When orthorhombic AgPdSc (Cmcm) is calculated with r²SCAN, the average QTAIM charge of Sc is 1.61 e, the average QTAIM charge of Pd is -1.21 e and the average QTAIM charge of Ag is -0.40 e.

When trigonal BaCsSbF6 (P3) is calculated with r²SCAN, the electron effective mass in the ab plane is 3.0 m_0 and the electron effective mass along the c axis is 0.95 m_0.

We ran r²SCAN on monoclinic Au2CuPd2 (C2/m) and found that its plasma frequency is 6.11 eV, its root-mean-square Fermi velocity is 8.27 ×10⁵ m/s, its ρλ is 11.2 ×10⁻¹⁶ Ω m², its plasma frequency along the direction where it is lowest is 5.73 eV, its ω_p,max is 6.62 eV and its ρλ product along the best axis is 9.11 ×10⁻¹⁶ Ω m².

We ran r²SCAN on monoclinic Mg3Fr2H8 (C2/m) and found that its energy separation ΔE to the next valence band is 0.36 eV.

We ran r²SCAN+rVV10 on monoclinic Sr3Cs2Cl8 (C2/m) and found that its average volume of cesium atoms by Bader partitioning is 39.0 Å^3, its average volume of strontium atoms by Bader partitioning is 19.0 Å^3 and its average volume of chlorine atoms by Bader partitioning is 38.0 Å^3.

When thiospinel Sc2MnS4 is calculated with r²SCAN, the Weiss constant θ is -42 K. In the lab, it shows a Curie-Weiss temperature of -23 K (spinel).

When trigonal CaSr2S3 (P-3m1) is calculated with r²SCAN+rVV10, the G is 38.1 GPa, the Young's modulus is 93.5 GPa, the Poisson ratio (ν) is 0.23, the density is 3.35 g/cm^3, the bulk modulus B is 57.0 GPa and the elastic anisotropy (universal index) is 0.47.

We ran r²SCAN+rVV10 on monoclinic TaCr2Te6 (C2/m) and found that its G is 14.9 GPa, its Young's modulus is 38.5 GPa, its Poisson ratio (ν) is 0.29, its density is 7.03 g/cm^3, its bulk modulus B is 28.8 GPa and its elastic anisotropy (universal index) is 2.2.

We ran r²SCAN on WMo8 (I4/mmm) and found that its (ρλ)_max (worst transport axis) is 7.22 ×10⁻¹⁶ Ω m².

We ran r²SCAN+rVV10 shifted to the HSE06 gap on rhombohedral SnPbLi2Br6 (R3) and found that its direct absorption onset at α = 1 μm⁻¹ is 3.96 eV, its calculated E_onset − E_g is 0.10 eV, its direct absorption onset at α = 10 μm⁻¹ is 3.98 eV, its 589 nm absorption coefficient due to k-conserving transitions is 0.00 per μm and its theoretical maximum power conversion efficiency of a 0.5 μm thick solar cell from direct absorption is 0.0 %.

When cubic MgK6Br8 (Fm-3m) is calculated with r²SCAN+rVV10, the electron DOS effective mass is 0.42 m_0, the conduction band effective density of states N_c at 300 K is 6.8e+18 cm⁻³, the splitting between the lowest and second-lowest conduction bands is 1.59 eV, the hole mass is 10 m_0, the hole density-of-states effective mass is 20 m_0 and the valence-band effective DOS at 300 K is 2.3e+21 cm⁻³.

We ran r²SCAN shifted to the HSE06 gap on monoclinic CuYOS (P21) and found that its refractive index along the b axis at 589 nm is 2.19, its refractive index n_a at 589 nm is 2.20 and its refractive index n in the crystallographic c direction at λ = 589 nm is 2.26.

When tetragonal vanadium(III) nitride (I41md) is calculated with r²SCAN, the single-crystal elastic constant C11 is 835 GPa, the single-crystal elastic constant C12 is 139 GPa, the single-crystal elastic constant C13 is 145 GPa, the single-crystal elastic constant C33 is 699 GPa, the single-crystal elastic constant C44 is 258 GPa and the single-crystal elastic constant C66 is 299 GPa.

When orthorhombic Zn3Sc2Ge (Pmm2) is calculated with r²SCAN, the Ge 4p orbital occupancy per atom is 3.6 and the occupied Ge 4p band center relative to the Fermi level is -3.35 eV.

When Hg2Cd3SeS4 (I-4m2) is calculated with r²SCAN+rVV10, the energy separation ΔE to the next valence band is 0.00 eV.

When monoclinic Pt2La3P4 (C2/m) is calculated with r²SCAN, the unscreened Drude plasma energy is 2.80 eV, the lowest unscreened intraband plasma energy over electric-field directions is 2.39 eV, the first (lowest) plasmon energy is 14.91 eV, the solar absorptance at zero transmittance is 51 %, the visible light transmittance of a 10 nm film is 33 % and the width of the energy range where the principal components of Re ε differ in sign is 0.00 eV.